{"formula": "InAlO₃", "sg": "Cmc2₁", "xc": "PBEsol+D3(BJ)", "calculated band-gap energy [eV]": 2.27}
{"formula": "Ti₈C₂N", "sg": "C2/m", "case": "(001) facet, 9.0 Å thin film", "xc": "PBEsol", "calculated band-gap energy [eV]": 0.00}
{"formula": "La₁₂PdAuIn₄", "sg": "P-62m", "xc": "PBEsol", "calculated band-gap energy [eV]": 0.00}
{"formula": "ordered YAuSi₀.₅Ge₀.₅", "sg": "Cm", "xc": "HSE06", "calculated band-gap energy [eV]": 0.00}